| Compound | Symmetry | Case | Method | Remark | Result |
|---|---|---|---|---|---|
| GeSi2 | P-3m1 | -2% biaxial strain in the (0001) plane | SevenNet-0 (machine-learned potential) | - | total energy per atom referenced to zero strain 8.200 meV per atom; avg. in-plane stress (+ = tension) -3.159 GPa |
| Si6CGe5 | P3m1 | +1.6% biaxial strain in the (0001) plane | PET-OMat-S (machine-learned potential) | - | total energy per atom referenced to zero strain 5.413 meV per atom; avg. in-plane stress (+ = tension) 2.686 GPa |
| ordered Sn0.75Ge0.25O2 | Immm | +2.25% shear strain between [010] and [100] | rigid-ion Morse (force field) | - | total energy per atom referenced to zero strain 2.820 meV per atom; τ 3.551 GPa |
| Ta2NbCN2 | Pm | +1.5% uniaxial strain along [010] | MACE-MPA-0 (machine-learned potential) | - | total energy per atom referenced to zero strain 3.392 meV per atom; applied uniaxial stress (σ > 0 for tension) 6.280 GPa |
| ordered Fe3Ge0.5Si0.5 | P4/mmm | +1% biaxial strain in the (001) plane | SevenNet-0 (machine-learned potential) | - | total energy per atom referenced to zero strain 1.009 meV per atom; avg. in-plane stress (+ = tension) 1.360 GPa |
| HgZnSeTe | P2 | -1.5% biaxial strain in the (001) plane | GGA-PBEsol | - | total energy per atom referenced to zero strain 2.433 meV per atom; avg. in-plane stress (+ = tension) -1.015 GPa |
| Ca2SnSb | Amm2 | +0.8% biaxial strain in the (010) plane | LDA | doubtful | total energy per atom referenced to zero strain 0.875 meV per atom |
| ordered Zr0.5Ti0.5O2 | Pmn21 | +2.25% shear strain between [100] and [010] | PET-OMat-S (machine-learned potential) | - | total energy per atom referenced to zero strain 0.537 meV per atom; τ 0.397 GPa |
| chalcopyrite beryllium silicon nitride | - | -1.2% uniaxial strain along [001] | GGA-PBE | - | total energy per atom referenced to zero strain 1.178 meV per atom; applied uniaxial stress (σ > 0 for tension) -3.573 GPa |
| copper | Fm-3m | +1.6% uniaxial strain along [111] | EAM (force field) | - | total energy per atom referenced to zero strain 1.789 meV per atom; applied uniaxial stress (σ > 0 for tension) 3.025 GPa |
| NiAs-type MoN | P63/mmc | +2% uniaxial strain along [1-100] | PET-OMAD-S (machine-learned potential) | - | total energy per atom referenced to zero strain 4.369 meV per atom; applied uniaxial stress (σ > 0 for tension) 7.125 GPa |
| cobalt ferrite | Fd-3m | -3% biaxial strain in the (001) plane, other dimensions held | rigid-ion Morse (force field) | - | total energy per atom referenced to zero strain 24.12 meV per atom; avg. in-plane stress (+ = tension) -13.34 GPa |